{"compound": "Au2CoLa5", "space_group": "Pbam", "method": "DFT (r2SCAN)", "Re(ε) at 633 nm": -6.5, "optical dielectric constant (imaginary part, 633 nm)": 20}
{"compound": "CeIrSi2Tc", "space_group": "I-4m2", "method": "DFT (r2SCAN)", "Re(ε) at 633 nm": 5.8, "optical dielectric constant (imaginary part, 633 nm)": 16}
{"compound": "Ge2Ni6Si", "space_group": "P-62m", "method": "DFT (r2SCAN)", "Re(ε) at 633 nm": 0.12, "optical dielectric constant (imaginary part, 633 nm)": 27}
{"compound": "Au5SrY4", "space_group": "P4/mmm", "method": "DFT (r2SCAN)", "Re(ε) at 633 nm": -4.3, "optical dielectric constant (imaginary part, 633 nm)": 6.2}